Q: What does PBE+D3(BJ) give for a neutral sulfur interstitial in 1T-hafnium disulfide (27-atom simulation cell, -3% equibiaxial strain parallel to (0001))?
A: The maximum host-atom displacement is 1.045 Å.

Q: What does PBEsol give for Pb3Sn2SSe4 (R3m, No. 160)?
A: The volume is 27.0 Å³ per atom.

Q: What does PBE+D3(BJ) give for CsRb5O6 (cesium rubidium oxide) (Imm2, No. 44)?
A: The harmonic average of the effective mass of holes over crystal directions is 2.536 m_0, the arithmetic mean of the Voigt and Reuss shear moduli is 9.55 GPa, the VRH-averaged elastic modulus E is 25.59 GPa, the maximum zone-centre phonon frequency ω_max of the modelled cell is 803.6 cm⁻¹, the E_mix (ref. CsO and RbO, both Immm) is 4.323 meV atom⁻¹ and the ν_VRH is 0.339.

Q: What does PBE+D3(BJ) give for a sheet of Mo2S2SeTe (Pm) (2 layers) (remark: doubtful)?
A: The electron affinity is 3.56 eV.

Task: estimate the PBE result for the (11-20) surface of CdZnO2 (R3m) (5.1 Å film).
Answer: computed band gap 1.09 eV

Task: estimate the PBE+D3(BJ) result for a 2D form of CdI2-type tin diselenide (thickness of 2 layers).
Answer: harmonic average of the effective mass of holes over crystal directions 0.329 m_0

Task: estimate the PBE result for a 2D form of ordered GeS0.5Se0.5.
Answer: electron affinity 3.30 eV

Q: What does SevenNet-l3i5 (machine-learned potential) give for a neutral arsenic vacancy in In2AlP2As (Imm2, No. 44) (30-atom simulation cell, with respect to the elemental phases)?
A: The defect formation energy is 3.17 eV.

Task: estimate the PBE result for InAlAsSb (Pm).
Answer: E_form -0.21 eV per atom

Q: What does r2SCAN give for Hf2PbSi3N8 (Pm, No. 6) (remark: doubtful: it includes the strain energy of another functional's geometry)?
A: The E_mix (ref. Pb3Si3N8 and Hf3Si3N8, both P-6) is 5.421 meV atom⁻¹.

Q: What does PET-MAD-S 1.6 (machine-learned potential) give for a (110) slab of ordered HgS0.5Se0.5 (Pmc21, No. 26) (film thickness 3.7 Å)?
A: The surface energy is 0.17 J m-2.

Q: What does LDA give for a (11-20) slab of GaBP2 (R3m, No. 160) (film thickness 5.2 Å)?
A: The avg. NN distance r_NN is 1.994 Å, the geometric slab thickness excluding atomic radii is 4.159 Å and the separation of the closest pair of atoms is 1.871 Å.

Q: What does PBE give for tellurium on the iodine site in a sheet of YCI (on 1 of 8 sublattice sites)?
A: The a is 3.924 Å, the cell parameter along the b axis is 7.274 Å, the geometric thickness (center to center of the outermost atoms) is 6.966 Å, the doped-site bond distance d_avg, averaged over the 3 nearest neighbours is 3.014 Å and the change in the in-plane area per atom is 0.132 %.

Q: What does SevenNet-0 (machine-learned potential) give for Cd3F2Cl4 (I4/mmm, No. 139)?
A: The volume is 28.6 Å³ per atom.

Task: estimate the LDA result for a (110) slab of Ti2MoAl intermetallic (Fm-3m, No. 225) (film thickness 11.1 Å).
Answer: surface energy 2.43 J m-2

Task: estimate the MACE-MPA-0 (machine-learned potential) result for ordered TlGaSe0.5Te1.5 (Cmcm, No. 63).
Answer: E_form -0.44 eV per atom